First-principles data

Formula & System & Functional & Remark & Result \\
\hline
OH-terminated amorphous SiO2 (4.1 OH nm⁻²) & reaction Mo(CO)6 → Mo(CO)5* + CO at a full inhibitor layer of 2,2,6,6-tetramethyl-3,5-heptanedione (enol) (bound by Hthd + OH* → C11H19O2* + H2O; 1.4 per nm²), lateral cell area 1.45 nm², under 10 Pa of gas & transition-state theory on optB88-vdW//r²SCAN+rVV10 & not checked against measurements; an unconfirmed saddle; one patch of a glass that a learned potential made; the reference layer relaxed to a lower form; the slab has a lower form; with estimated vibrations & Arrhenius activation energy of the reaction from the adsorbed state (250 °C) 1.78 eV; log10 of the rate constant of the reaction from the adsorbed state in s⁻¹ (250 °C) -5.0; log10 of the reverse rate constant in s⁻¹ (250 °C) 6.4; log10 of the reaction probability per collision (250 °C) -15.2 \\
hydroxylated monoclinic ZrO2(-111), with 4.5 bridging OH per nm² & reaction O-H* + HfCl4 → O-HfCl3* + HCl at a full inhibitor layer of acetylacetone (enol) (bound by Hacac + OH* → C5H7O2* + H2O; 3.0 per nm²), less one molecule per cell,, 1.33 nm² cell, gas at 10 Pa & transition-state theory on r²SCAN+rVV10 & not checked against measurements; a lower path may exist; from a constrained structure, not a true saddle; the reference layer relaxed to a lower form; the top may be a constrained point on the way into the layer; with estimated vibrations & Arrhenius activation energy of the reaction from the adsorbed state (250 °C) 0.94 eV; log10 of the prefactor of the reaction from the adsorbed state in s⁻¹ (250 °C) 13.5; log10 of the rate constant of the reaction from the adsorbed state in s⁻¹ (250 °C) 4.4; log10 of the reaction probability per collision (250 °C) 0.0 \\
OH-terminated amorphous HfO2 (6.7 OH nm⁻²) & reaction O-H* + MoOF4 → O-MoOF3* + HF, lateral cell area 1.19 nm², under 10 Pa of gas & transition-state theory on optB88-vdW//r²SCAN+rVV10 & r2SCAN+rVV10 missed its lab check on sticking probabilities; includes a rearrangement of the surface; one patch of a glass that a learned potential made; the adsorbed molecule has a nearly broken bond; the products lie above the transition state; the saddle covers only part of the step & Arrhenius activation energy of the reaction from the adsorbed state (250 °C) 0.77 eV; log10 of the rate constant of the reaction from the adsorbed state in s⁻¹ (250 °C) 5.5 \\
clean (111) surface of copper & reaction Ru(EtCp)2 → C14H17Ru* + H* (by C-H scission; Ru(EtCp)2 = bis(ethylcyclopentadienyl)ruthenium) at a full inhibitor layer of acetylacetone (enol) (bound by Hacac → C5H7O2* + ½ H2; 2.7 per nm²), lateral cell area 1.48 nm², under 10 Pa of gas & transition-state theory on rev-vdW-DF2//r²SCAN+rVV10 & not checked against measurements; an unconfirmed saddle; the inhibitors move aside, over an unknown barrier; with estimated vibrations & Arrhenius activation energy of the reaction from the adsorbed state (250 °C) 1.76 eV; log10 of the rate constant of the reaction from the adsorbed state in s⁻¹ (250 °C) -3.1; log10 of the reverse rate constant in s⁻¹ (250 °C) 8.3; log10 of the reaction probability per collision (250 °C) -16.5 \\
amorphous TiO2 with 4.1 OH per nm² & reaction C4H10O3P* + H2O → BuPO3H2 + OH* at a full inhibitor layer of butylphosphonic acid (bound by BuPO3H2 + OH* → PC4H10O3* + H2O; 3.4 per nm²), 1.46 nm² cell, gas at 10 Pa & transition-state theory on rev-vdW-DF2//r²SCAN+rVV10 & r2SCAN+rVV10 missed its lab check on layers' densities and losses; an unconfirmed saddle; one patch of a glass that a learned potential made; the products lie above the transition state; the saddle covers only an earlier part of the step; the saddle covers only part of the step; the top comes before the co-reactant splits; with estimated vibrations & Arrhenius activation energy of the reaction from the adsorbed state (250 °C) 0.83 eV; log10 of the rate constant of the reaction from the adsorbed state in s⁻¹ (250 °C) 6.7; log10 of the reaction probability per collision (250 °C) -14.9 \\
amorphous Si3N4 with 4.3 NH2 and 4.3 NH per nm² & reaction APTES → C9H22NO3Si* + H* (by N-H scission, opening one of the surface's Si-N bonds; APTES = (3-aminopropyl)triethoxysilane), 1.16 nm² cell, gas at 10 Pa & transition-state theory on HSE06-D3(BJ)//r²SCAN+rVV10 & r2SCAN+rVV10 missed its lab check on sticking probabilities; crowded by its periodic images; its edge-sharing tetrahedra may be unusually reactive; one patch of a glass that a learned potential made; the slab has a lower form & Arrhenius activation energy of the reaction from the adsorbed state (250 °C) 1.29 eV; log10 of the rate constant of the reaction from the adsorbed state in s⁻¹ (250 °C) 1.4; log10 of the reverse rate constant in s⁻¹ (250 °C) 1.8; log10 of the forward rate per site in s⁻¹, ignoring the reverse reaction (250 °C) -2.2 \\
bare amorphous Al2O3 & reaction SiMe3(NMe2) → SiC4H12N* + CH3* (SiMe3(NMe2) = (dimethylamino)trimethylsilane), 1.11 nm² cell, gas at 10 Pa & transition-state theory on r²SCAN+rVV10 & this method missed its lab check on sticking probabilities; one patch of a glass that a learned potential made; with estimated vibrations & Arrhenius activation energy of the reaction from the adsorbed state (250 °C) 0.94 eV; log10 of the prefactor of the reaction from the adsorbed state in s⁻¹ (250 °C) 12.1; log10 of the rate constant of the reaction from the adsorbed state in s⁻¹ (250 °C) 3.0; log10 of the reverse rate constant in s⁻¹ (250 °C) -4.3; log10 of the reaction probability per collision (250 °C) 0.0 \\
Cu2O(100) surface bearing 5.6 bridging OH groups per nm², representing the native oxide of copper & reaction C5H7O2* + H2O → Hacac + OH* at a full inhibitor layer of acetylacetone (enol) (bound by Hacac + OH* → C5H7O2* + H2O; 2.8 per nm²), lateral cell area 1.43 nm², under 10 Pa of gas & transition-state theory on optB88-vdW//r²SCAN+rVV10 & r2SCAN+rVV10 missed its lab check on layers' densities and losses; a higher saddle may lie on the way; the saddle covers only part of the step; the top comes before the co-reactant splits & Arrhenius activation energy of the reaction from the adsorbed state (250 °C) 0.91 eV; log10 of the rate constant of the reaction from the adsorbed state in s⁻¹ (250 °C) 3.7; log10 of the reverse rate constant in s⁻¹ (250 °C) 4.2; log10 of the reaction probability per collision (250 °C) -8.8 \\
wurtzite-structure (B4) CoO(0001) with 5.7 bridging OH per nm², standing in for the native oxide of cobalt & reaction MoCl5 → MoCl4* + Cl* at a full inhibitor layer of acetic acid (bound by AcOH + OH* → C2H3O2* + H2O; 5.7 per nm²), less one molecule per cell,, lateral cell area 1.40 nm², under 10 Pa of gas & transition-state theory on optB88-vdW//r²SCAN+rVV10 & not checked against measurements; from a constrained structure, not a true saddle; its electronic state is in doubt; the rate leaves out the wait in a deeper state, so may be far too fast; the top may be a constrained point on the way into the layer; this method nearly closes the oxide's gap; with estimated vibrations & Arrhenius activation energy of the reaction from the adsorbed state (400 °C) 0.48 eV; log10 of the rate constant of the reaction from the adsorbed state in s⁻¹ (400 °C) 9.6; log10 of the reaction probability per collision (400 °C) 0.0 \\
clean (110) surface of tungsten & reaction Hf(NEtMe)4 → C12H31HfN4* + H* (by C-H scission; Hf(NEtMe)4 = tetrakis(ethylmethylamido)hafnium) at a full inhibitor layer of 3-hexyne (bound by hexyne → C6H9* + ½ H2; 3.4 per nm²), lateral cell area 1.48 nm², under 10 Pa of gas & transition-state theory on optB88-vdW//r²SCAN+rVV10 & not checked against measurements; with estimated vibrations & Arrhenius activation energy of the reaction from the adsorbed state (250 °C) 2.01 eV; log10 of the rate constant of the reaction from the adsorbed state in s⁻¹ (250 °C) -10.0; log10 of the reverse rate constant in s⁻¹ (250 °C) 5.4; log10 of the reaction probability per collision (250 °C) -21.3 \\
clean (0001) surface of cobalt & reaction Hf(NMe2)4 → C8H23HfN4* + H* (by C-H scission; Hf(NMe2)4 = tetrakis(dimethylamido)hafnium) at a full inhibitor layer of 3-hexyne (bound by hexyne → C6H9* + ½ H2; 3.4 per nm²), less one molecule per cell,, lateral cell area 1.47 nm², under 10 Pa of gas & transition-state theory on rev-vdW-DF2//r²SCAN+rVV10 & not checked against measurements; with estimated vibrations & Arrhenius activation energy of the reaction from the adsorbed state (250 °C) 0.91 eV; log10 of the rate constant of the reaction from the adsorbed state in s⁻¹ (250 °C) 1.2; log10 of the reverse rate constant in s⁻¹ (250 °C) 8.5; log10 of the reaction probability per collision (250 °C) -12.2 \\
H-passivated Si(100)-2×1 with each dimer atom bonded to one H & reaction Si-H* + Ru(dmbd)(CO)3 → Si-Ru(CO)3(dmbd·H)* (Ru(dmbd)(CO)3 = tricarbonyl(2,3-dimethylbutadiene)ruthenium), lateral cell area 1.18 nm², under 10 Pa of gas & transition-state theory on r²SCAN+rVV10 & this method missed its lab check on sticking probabilities; the saddle may be that of another motion & Arrhenius activation energy of the reaction from the adsorbed state (250 °C) 1.44 eV; log10 of the prefactor of the reaction from the adsorbed state in s⁻¹ (250 °C) 12.5; log10 of the rate constant of the reaction from the adsorbed state in s⁻¹ (250 °C) -1.4; log10 of the reverse rate constant in s⁻¹ (250 °C) 1.4; log10 of the forward rate per site in s⁻¹, ignoring the reverse reaction (250 °C) -10.8 \\